{"compound": "V_O with added S near the a-HfO₂/a-In₂O₃ interface", "system": "depth in a-HfO₂ = 0.0 Å, relative to interface 1", "method": "DFT (r2SCAN)", "remark": "one site in one model; one charge is only metastable; the defect moves or rebonds away from this site; includes a wider rearrangement of the stack; an unsure charge correction; its depth differs with its charge; the same calculation in HSE06 missed its lab check", "defect level (+4/+3) above E_V of a-In₂O₃ [eV]": 2.19}